DFT results

LAK gives N on O's site in a stack of monoclinic HfO2(010) between TiN(001) electrodes with 3.7 more O per nm² (2.1 Å from the electrode's outer plane at interface 1, at a site bonded to 2 Hf + 1 Ti, 9.4×10¹³ per cm²) (remark: one site in one model) an electron transfer to the electrode from the defect (QTAIM/Bader), number of electrons of -0.27 and a Bader effective charge of the N atom (negative = electrons gained) of -1.68 e.